r2SCAN-D4//ωB97X-D3(BJ) gives the gas-phase dissociative ionization e⁻ + B(iPr)Cl2 → B(iPr)Cl + Cl⁺ + 2 e⁻ (remark: not checked against measurements) a minimum energy thermochemically required for the reaction at 0 K of 18.12 eV.

ωB97M-V/SMD//B3LYP-D4 predicts that the aqueous cleavage of the Si-C bond of Si(OH)F2-CH3 (a cluster model of a low-k organosilicate) by acid hydrolysis with H3O⁺ (3 further explicit waters, etchant at 1 mol/L, associative path) (remark: this method missed its lab check; probably too high, as the hydronium must stay beside the bond) has a largest free energy barrier at 25 °C measured from the reactants or any preceding minimum of 191.4 kJ/mol, a log10 of the Eyring rate constant per bond (s⁻¹) at 25 °C and 1 M etchant of -20.7 and a log_10 of the per-bond second-order Eyring rate constant (M⁻¹ s⁻¹) at 25 °C in the dilute limit of -20.7.

rev-vdW-DF2 gives CH₃CH₂CH₃ on the Si-terminated C49-TiSi₂(021) surface (a < c < b) a change in zero-point energy upon adsorption of 0.01 eV, a net QTAIM charge on the adsorbate of -0.04 e, a ΔΦ (after minus before adsorption) at one adsorbate per 1.36 nm² of -0.07 eV and a highest harmonic vibrational frequency of the adsorbate of 2999 cm⁻¹.

rev-vdW-DF2 with HSE06 band edges gives Ir on Si's site in alpha-Si3N4 [P31c] (on the 6c site with 4 N neighbours at a mean 1.74 Å, with the pure elements as reservoirs) (remark: not checked against measurements) a formation energy with the Fermi level at midgap of 7.30 eV and a defect charge state q (E_F at midgap) of 0.00 e.

r2SCAN+rVV10 gives an inhibitor layer of methoxytrimethylsilane (bound by SiMe3(OMe) → SiC4H11O* + ½ H2) on bare TiN(100) (1.78 nm² cell, 0.6 molecules per nm²) (remark: its electronic state is in doubt; this layer may not form) a vacuum level relative to the Fermi level, E_vac − E_F of 2.79 eV.

r²SCAN predicts that an N dangling bond (backed by two Si) with added H near the interface of nitrided SiO2 on Si(001) (2.0 Å into the amorphous SiO2 from interface 2) (remark: one site in one model; shallow levels aren't counted; a lower structure may be missing) has a most stable charge state over the full Si bandgap of 0.00 e.

DLPNO-CCSD(T)/CBS//B3LYP-D4 plus ωB97M-V/SMD solvation with no outer waters predicts that the aqueous equilibrium [Co(H2O)6]³⁺ + C2H7NO ⇌ [Co(C2H7NO)(H2O)4]³⁺ + 2 H2O (ligand, in any protonation state: ethanolamine) (remark: the same calculation in ωB97M-V/SMD missed its lab check; the method's mean absolute error on like measurements is 9.5 log units) has a common logarithm of the equilibrium binding constant at 25 °C of 18.6.

r2SCAN-D4/SMD//B3LYP-D4 predicts that the aqueous oxidation of the Si-H bond of Si(OSiH3)3-H (a cluster model of silicon's native oxide) by peracetic acid with HF (microsolvated by 3 additional waters, 1 M etchant with its components preassociated, oxidation via a stepwise route) (remark: this method missed its lab check; the change with temperature is unreliable) has a log10(k_Eyring/s⁻¹) per bond at 80 °C with 1 mol/L pre-associated etchant of 1.4.

optB88-vdW//r2SCAN+rVV10 gives AlCl3 adsorbed on a full inhibitor layer of butanethiol (bound by BuSH → C4H9S* + ½ H2; 5.7 per nm²) on bare ruthenium(0001) (1.57 nm² periodic slab model) (remark: not checked against measurements) a ΔE_ads for the molecularly adsorbed state (negative = stable) of -0.53 eV.

ωB97M-V//r2SCAN+rVV10 predicts that SiMe3(NHSiMe3) adsorbed on hydroxylated monoclinic HfO2(-111), with 2.3 terminal OH and 2.3 bridging OH per nm² (adsorbed without dissociation, 0.76/nm²) (remark: not checked against measurements) has an E_slab+ads − E_slab − E_ads,free of -1.47 eV.

optB88-vdW//rev-vdW-DF2 predicts that the dissociation of adsorbed SiHN(C(CH₃)(NCH(CH₃)₂))(CH(CH₃)₂) into adsorbed iPr-amd and adsorbed SiH on Co/Si-terminated CoSi(100) (iPr-amd: N,N'-diisopropylacetamidinate) (remark: not checked against measurements) has a ΔE_r (each adsorbed species calculated separately) of -0.21 eV.

r2SCAN+rVV10 on rescaled rev-vdW-DF2 geometries gives Cu in place of one Rh atom 0.5 Å below the Si-terminated MnP-type RhSi(011) surface (axes b < a < c) (remark: the same calculation in rev-vdW-DF2 missed its lab check on pure metals) a substitution energy E_sub (Cu on the Rh site, elemental solid reference states) of 1.32 eV and an E_seg (vs. equivalent site 3.3 Å deep, negative when this site is preferred) of -0.26 eV.

B2GP-PLYP-D3(BJ)//ωB97X-D3(BJ) gives dissociative ionization of gas-phase SiClI₂ by electron impact to give SiClI⁺ + I + 2e⁻ (remark: not checked against measurements) a minimum energy thermochemically required for the reaction at 0 K of 10.53 eV.

HSE06 on r2SCAN geometries predicts that an H atom (neighbours In at 2.45 Å (which has 4 O); nearest O at 2.40 and 2.61 Å; H at 0.766 Å) at an O vacancy holding two H (charge +1; as H2; the missing O was bonded to 2 In, 1 Ga and 1 Zn; nearest metals Ga at 2.0 Å, Zn at 2.6 Å, In at 2.8 Å, In at 3.1 Å and In at 3.6 Å) in a-InGaZnO (In:Ga:Zn = 3:2:1) (remark: a learned potential made the glass; it may ionize in a larger cell; this form is never the stable one in HSE06) has a N_s↑ − N_s↓ in the atom's PAW sphere of 0.032 electrons.

r2SCAN+rVV10 predicts that As on Te's site in 2H-MoTe2 [P63/mmc] has a distance between As and its nearest neighbor Mo in the 0 charge state of 2.52 Å and an As dopant offset from the lattice site at q = 0 of 0.13 Å.

r2SCAN+rVV10 predicts that polar orthorhombic (Pca21) ZrO2 with Gd on 6.25% of the cation sites and compensating vacancies on 1.56% of the O sites ((001) film at +3% biaxial strain, one quasi-random Zr30Gd2O63 cell, uniform polarization reversal with the polar and spacer layers swapping roles) has a mean anion displacement relative to the cations of 0.444 Å and an effective charge of an anion over its travel of -1.85 e.

RPBE//rev-vdW-DF2 predicts that the reaction Zn(C2H5)* → Zn* + C2H5* on W(110) has an activation barrier relative to the adsorbed reactant of 0.64 eV.

optB88-vdW//rev-vdW-DF2 predicts that adsorbed BH₂ on Rh(111) (remark: the same calculation in rev-vdW-DF2 missed its lab check) has an E_form using BH₃ gas and H₂ gas as references of -2.11 eV.

r2SCAN+rVV10 predicts that SiH3(NEt2) adsorbed on fluorinated α-Al2O3(0001), with 15.3 bridging F per nm² (adsorbed without dissociation, 0.73/nm²) has a net atoms-in-molecules (Bader) charge on the adsorbate of 0.04 e and a change in vacuum level on adsorption of -0.06 eV.

optB88-vdW//rev-vdW-DF2 gives CH₃CHCH* → CH₃CCH* + H* on the Al-terminated Al₃Ta(110) surface (remark: the same calculation in rev-vdW-DF2 missed its lab check) an activation barrier relative to the adsorbed reactant of 1.15 eV.

HSE06-D3(BJ)//r2SCAN+rVV10 with a CCSD(T) cluster correction gives the etch step (*Si)2(*SiBr)SiBr + HF(g) → (*Si)2(*SiBr)SiF + HBr(g) (HF replacing Br) on Si(100)-(2×1), with one Br on each dimer atom (1.18 nm² cell) (remark: not checked against measurements) an E_ads of the reactant (negative if bound) of -0.09 eV, an energy of reaction for infinitely separated reactants and products of -0.05 eV, a reaction energy ΔE_r (free reactants to adsorbed products, desorption excluded) of -0.27 eV and an energy required to desorb the volatile reaction product of 0.23 eV.

HSE06 predicts that (O₂)_i in a-InGaO (In:Ga = 2:1) (at a site beside a void where it rests at charge 0 as a triplet O2 molecule, with O bonded to Ga at 2.33 Å, and O bonded to In at 2.41 Å) (remark: a learned potential made the glass; not checked against measurements, and a related check on crystals missed; one site in one model) has a (0/−1) acceptor level below the conduction band of 1.25 eV.

HSE06 on r2SCAN geometries gives a Zn atom (bonded to 4 O; 3.42 Å from the defect) at an O vacancy holding one H (charge +1; as H on metal; the missing O was bonded to 2 In, 1 Ga and 1 Zn; nearest metals Ga at 2.0 Å, In at 2.3 Å, In at 2.5 Å, Zn at 2.5 Å and In at 3.4 Å) in a-InGaZnO (In:Ga:Zn = 5:1:3) (remark: such values missed their lab check; a learned potential made the glass) a ⁶⁷Zn C_Q of -16.9 MHz.

harmonic transition-state theory on r2SCAN+rVV10//rev-vdW-DF2 predicts that the reaction Al(CH3CH(CH2)CH3)2(iPr-amd)* → Al(CH3CH(CH2)CH3)(iPr-amd)* + CH3CH(CH2)CH3* on Al/Ni-terminated NiAl(110) (iPr-amd: N,N'-diisopropylacetamidinate) (remark: the same calculation in rev-vdW-DF2 missed its lab check on barriers) has a log10 of the forward rate constant in s⁻¹ at 200 °C of 1.2, a log10 of the forward rate constant in s⁻¹ at 300 °C of 3.0, a log10 of the forward rate constant in s⁻¹ at 400 °C of 4.3, a log10(k_rev/s⁻¹) at 300 °C, per site at unit coverages of -1.2 and a log10 of the reactive sticking coefficient at 300 °C of -6.0.

HSE06 gives P on Si's site next to a vacancy of O in α-quartz SiO2 [P3221] (in its lowest form at each charge) (remark: depends on the cell's size; not checked against measurements) a lowest principal value of the force dipole tensor at defect charge q = -1, Fermi level at the top of the valence band (positive when it dilates the crystal) of -13.8 eV, a median eigenvalue of P_ij for q = -1 and E_F = E_v (positive = lattice expansion) of 0.4 eV and a highest principal component of the elastic dipole tensor, P_max (charge state -1, Fermi level at the valence band maximum, positive for expansion of the host) of 4.0 eV.

PBEsol on HSE06 geometries predicts that a vacancy on the gallium sublattice (VGa) in InGaZnO₄ [P2/m] (Ga and Zn ordered in rows, charge -2, spin 1/2, about Cs symmetry, nucleus: Ga with 5 O at 1.82 to 2.18 Å, 3.92 Å from the atom with the most spin, mean of 2 alike) (remark: this charge is never the stable one; a lower, rearranged state exists; the state is in doubt; the isotropic part lacks core polarization) has an isotropic hf interaction constant a of ⁶⁹Ga of -4.51 MHz and a b(⁶⁹Ga) (axial hf term, A∥ = a + 2b) of 0.40 MHz.

optB88-vdW//rev-vdW-DF2 predicts that CH₃NC(CH₃)NCH₂ adsorbed on the Al/Co-terminated CoAl(110) surface (remark: the same calculation in rev-vdW-DF2 missed its lab check on binding energies) has an adsorption Gibbs free energy ΔG_ads(T, p) at T = 200 °C and p = 10 Pa, harmonic approximation of -1.34 eV, an adsorption Gibbs free energy ΔG_ads(T, p) at T = 300 °C and p = 10 Pa, harmonic approximation of -1.01 eV and an adsorption Gibbs free energy ΔG_ads(T, p) at T = 400 °C and p = 10 Pa, harmonic approximation of -0.68 eV.

PBE0-D3(BJ)//ωB97X-D3(BJ) predicts that electron-impact polar dissociation of Al(CF₃) gas to CF₃⁻ + Al⁺ (remark: not checked against measurements) has a minimum energy thermochemically required for the reaction at 0 K of 7.44 eV.

r2SCAN+rVV10//rev-vdW-DF2 gives Cu3Au-type Pt₃Zn (remark: not checked against measurements) a Δ_fH at T = 298 K within the harmonic approximation of -0.360 eV/atom.

r²SCAN gives interstitial H in amorphous In-Ga-Zn-O with an In:Ga:Zn atomic ratio of 3:1:2 (defect charge -1, hydroxyl bridging Ga and In via its O, with bonds of 1.83 and 2.19 Å respectively, H to next O 2.02 Å) (remark: a learned potential made the glass; this method's wavenumbers just missed their lab check) a harmonic ν(O-H) of 3562 cm⁻¹, an O–H bond distance of 0.973 Å and a net Bader charge of H of 0.59 e.

r²SCAN predicts that Si on B's site in cubic BAs [F-43m] (charge +1) has a Si displacement from the ideal lattice site of 0.00 Å.

HSE06 on r2SCAN geometries gives an O atom (bonded to 3 In and 1 Zn; 3.90 Å from the defect) at interstitial H (charge +1; as a hydroxyl; nearest metals In at 2.6 Å, In at 2.6 Å, In at 3.0 Å, Ga at 3.2 Å and In at 3.8 Å) in a-InGaZnO (In:Ga:Zn = 3:1:1) (remark: such values missed their lab check; a learned potential made the glass) an oxygen-17 quadrupolar coupling C_Q of -2.11 MHz.